Computed values

Compound	System	Theory	Remark	Most stable defect charge state with the Fermi energy at the valence-band maximum of InP [e]	Lowest-energy charge state with the Fermi level at the InP CBM [e]
In dangling-bond defect (two In–P back bonds, one In–O) in the interfacial region of Al₂O₃ on In-terminated InP(001)	0.4 Å into InP from interface 1 (cation-terminated top (001) face of InP, in contact with Al₂O₃)	r²SCAN	one site in one model; shallow levels aren't counted; includes a wider rearrangement of the stack	1	0.00